{"formula": "tetragonal Zr5S4", "sg": "#87", "xc": "LAK", "average DOS within approximately ±0.2 eV of the Fermi level [states/eV per atom]": 0.688}
{"formula": "monoclinic Na6CdSn2", "sg": "#12", "xc": "DFT (PBEsol)", "average DOS within approximately ±0.2 eV of the Fermi level [states/eV per atom]": 0.148}